First-principles data

Task: estimate the r2SCAN meta-GGA result for the sodium cadmium tin selenide Na₂CdSnSe₄ (space group I4̄).
Answer: V/N 30.6 Å³/atom

Q: What does PBEsol+D3(BJ) give for the cadmium mercury sulfide Cd₃HgS₄ (space group P4̄3m)?
A: The theoretical band-gap energy is 0.61 eV.

Task: estimate the TASK result for BaMg3Te4 (space group P4/mmm).
Answer: hole effective mass (harmonic mean over directions) 0.418 m₀

Task: estimate the HSE06 hybrid DFT result for the titanium hafnium boride TiHf₃B₄ (space group Pmm2).
Answer: V/N 12.4 Å³/atom

Task: estimate the r²SCAN+rVV10 result for MoSn₂S₂Se₄ (space group P3̄m1).
Answer: lowest optical phonon frequency at Γ (imaginary shown as negative) 19.39 cm^-1

Task: estimate the HSE06 hybrid DFT result for Ti₂BTe (space group R3̄m).
Answer: ΔHf -0.65 eV per atom

Q: What does PET-MAD-S 1.6 (machine-learned potential) give for Ti4Ta4CrMo (space group P-1) (-3.6% biaxial strain in the (001) plane)?
A: The lowest optical phonon frequency at Γ (imaginary shown as negative) is 90.99 cm^-1.

Q: What does r²SCAN+D3(BJ) give for Zn2Al2Se3Te2 (space group P-3m1)?
A: The V/N is 24.8 Å³/atom.

Q: What does r²SCAN+SOC give for Ta2Ti4C3 (space group P3m1)?
A: The DOS within ~0.2 eV of EF is 0.867 states/eV per atom.

Q: What does r2SCAN meta-GGA give for intermetallic InCuSn (space group F4̄3m)?
A: The DOS within ~0.2 eV of EF is 0.344 states/eV per atom, the average Fermi velocity is 11.64 10⁵ m/s, the polarization-averaged intraband plasma energy is 7.646 eV and the orientationally averaged ρλ figure of merit is 10.33 10⁻¹⁶ Ω m².

Task: estimate the GW (G0W0 from r²SCAN) result for Zr₃SnSSe₇ (space group P3m1).
Answer: theoretical band-gap energy 1.16 eV

Q: What does r2SCAN meta-GGA give for the potassium magnesium silver telluride KMgAgTe₂ (space group I4̄m2)?
A: The average electron effective mass is 0.19 m₀.

Task: estimate the HSE06 hybrid DFT result for ZnPb₃S₂Se₂ (space group R3m) (keeping the Pb₃CdS₂Se₂ lattice).
Answer: theoretical band-gap energy 1.20 eV

Task: estimate the r2SCAN meta-GGA result for the zinc lanthanum arsenide Zn₂LaAs₂ (space group P3̄m1).
Answer: ρ(300 K) 59.4 μΩ cm

Q: What does r2SCAN meta-GGA give for BaSiF6 (space group Fm-3m)?
A: The static relative permittivity is 4.4.

Q: What does rVV10 give for intermetallic CaZr₂Pt₂ (space group I4/mmm)?
A: The theoretical band-gap energy is 0.00 eV.

Task: estimate the SevenNet-0 (machine-learned potential) result for Au2HgSiS3Se (space group Cm) (remark: doubtful: it relaxed to a cell whose proportions differ from the given one's by over 8%).
Answer: lowest optical phonon frequency at Γ (imaginary shown as negative) 17.37 cm^-1

Q: What does PET-MAD-S 1.6 (machine-learned potential) give for the rubidium lithium aluminum hydride Rb₂LiAlH₆ (space group P3̄m1)?
A: The ΔHf is -0.34 eV per atom.

Q: What does r2SCAN meta-GGA give for the cesium iodide CsI₂ (space group C2/m) (shear strain of +2.25% between the [010] and [100] directions) (remark: without LO-TO splitting)?
A: The highest Γ-point phonon frequency is 155 cm^-1.

Task: estimate the r2SCAN meta-GGA result for the magnesium mercury oxide Mg₃HgO₄ (space group C2/m).
Answer: theoretical band-gap energy 1.49 eV

Q: What does MACE-MPA-0 (machine-learned potential) give for the yttrium copper manganese germanide YCuMnGe₂ (space group I4̄m2) (uniaxial strain ∥ [110]: +0.75%) (remark: without LO-TO splitting)?
A: The highest Γ-point phonon frequency is 222 cm^-1.

Q: What does DFT (PBEsol) give for Zn₂MnBa₂As₂O₂ (space group I4/mmm) ((001)-plane biaxial strain: +0.5%)?
A: The theoretical band-gap energy is 0.00 eV.

Task: estimate the DFT-LDA result for Mo₂SSe₂Te (space group R3m).
Answer: theoretical band-gap energy 0.46 eV

Q: What does DFT (PBEsol) give for intermetallic Zr₂FeZn₃ (space group R3̄m)?
A: The V/N is 15.4 Å³/atom.